Simulation summary

At the transition-state theory on r2SCAN+rVV10 level, the reaction C4H11Si* → C4H9* + H2Si* at a full inhibitor layer of butylsilane (bound by SiH3(nBu) → SiC4H11* + ½ H2; 4.7 per nm²) on bare (110) face of tungsten (lateral cell area: 1.48 nm²) (remark: this method missed its lab check on layers' densities and losses; a higher saddle may lie on the way; the product can fall back, so it assumes a further step that takes 1 s; the products may lie far above their lowest places; with estimated vibrations) shows a log10 of the net turnover frequency in s⁻¹ at 150 °C, neglecting competing reactions of -20.2, a log10 of the net turnover frequency in s⁻¹ at 250 °C, neglecting competing reactions of -16.4, a log10 of the net turnover frequency in s⁻¹ at 350 °C, neglecting competing reactions of -13.8 and a log10 of the net turnover frequency in s⁻¹ at 450 °C, neglecting competing reactions of -11.9.

According to rev-vdW-DF2//r2SCAN+rVV10, the reaction Ru(EtCp)2 → RuC14H17* + H* (Ru(EtCp)2 = bis(ethylcyclopentadienyl)ruthenium) at a full inhibitor layer of (dimethylamino)trimethylsilane (bound by SiMe3(NMe2) → SiC3H9* + C2H6N*; 0.7 per nm²) on dehydrated a-SiO2 (1.4 free OH nm⁻², strained and exposed Si) (lateral cell area: 1.45 nm²) (remark: not checked against measurements; one patch of a glass that a learned potential made; the slab has a lower form) has a reaction energy to the adsorbed products, relative to the separated reactants of -0.04 eV.

According to optB88-vdW//r2SCAN+rVV10, the reaction HfCl4 → HfCl3* + Cl* at a full inhibitor layer of octylphosphonic acid (bound by OctPO3H2 → PC8H18O3* + ½ H2; 5.7 per nm²) on bare (0001) face of ruthenium (lateral cell area: 1.57 nm²) (remark: not checked against measurements; from a constrained structure, not a true saddle; includes a rearrangement of the surface) has a ΔE‡ relative to the separated reactants of 3.38 eV, a barrier height measured from the adsorbed state of 3.90 eV and an inhibitor-induced shift in transition-state energy (inhibited minus uninhibited surface, each at its best site) of 5.63 eV.

According to transition-state theory on ωB97M-V//r2SCAN+rVV10, the reaction C2H5S* + H2O → EtSH + OH* at a full inhibitor layer of ethanethiol (bound by EtSH + OH* → C2H5S* + H2O; 3.3 per nm²) on a-HfO2 slab with 6.7 surface OH per nm² (1.19 nm² periodic slab, gas held at 10 Pa) (remark: r2SCAN+rVV10 missed its lab check on layers' densities and losses; one patch of a glass that a learned potential made; the reference surface relaxed to a lower form; the saddle may be that of another motion) has an Arrhenius activation energy of the reaction from the adsorbed state at 250 °C of 0.72 eV, a log10 of the surface reaction rate constant relative to the adsorbed state, k in s⁻¹, T = 250 °C of 4.5, a log10(k_−1/s⁻¹) for the reverse step at 250 °C of 4.7 and a base-10 logarithm of the reactive sticking coefficient, 250 °C of -5.6.

According to transition-state theory on rev-vdW-DF2//r2SCAN+rVV10, the reaction Mo(CO)6 → Mo(CO)5* + CO* at a full inhibitor layer of butanethiol (bound by BuSH → C4H9S* + ½ H2; 5.6 per nm²) on TiN (100), bare (1.78 nm² periodic slab, gas held at 10 Pa) (remark: not checked against measurements; from a constrained structure, not a true saddle; its electronic state is in doubt; the final products' energy is unknown; the reference layer relaxed to a lower form; with estimated vibrations) has a log10 of the net turnover frequency in s⁻¹ at 150 °C, neglecting competing reactions of -63.5, a log10 of the net turnover frequency in s⁻¹ at 250 °C, neglecting competing reactions of -51.8 and a log10 of the net turnover frequency in s⁻¹ at 350 °C, neglecting competing reactions of -43.7.

According to transition-state theory on optB88-vdW//r2SCAN+rVV10, the reaction Rh(acac)3 → C15H20O6Rh* + H* (by C-H scission; Rh(acac)3 = tris(acetylacetonato)rhodium) on bare Cu(111) (1.48 nm² cell, gas at 10 Pa) (remark: r2SCAN+rVV10 missed its lab check on sticking probabilities; a lower, reacted state exists) has an Arrhenius activation energy of the reaction from the adsorbed state at 250 °C of 0.86 eV, a log10 of the surface reaction rate constant relative to the adsorbed state, k in s⁻¹, T = 250 °C of 4.0, a log10(k_−1/s⁻¹) for the reverse step at 250 °C of 6.4 and a base-10 logarithm of the reactive sticking coefficient, 250 °C of -8.0.